Calculated properties

1. amorphous Ga-Zn oxide (Ga:Zn = 5:1), Ga atom (bonded to 4 O; 3.14 Å from the defect) at an O vacancy (charge 0; the missing O was bonded to 3 Ga; nearest metals Ga at 1.5 Å, Ga at 1.6 Å, Ga at 2.2 Å, Ga at 3.1 Å and Zn at 3.5 Å): r2SCAN meta-GGA (remark: not checked against measurements; a learned potential made the glass; with the core hole its sign may differ) Ga 1s binding energy shift in the initial-state approximation, relative to the Ga mean in the pristine film 0.10 eV, defect-induced initial-state shift in the Ga 1s binding energy of the same atom 0.07 eV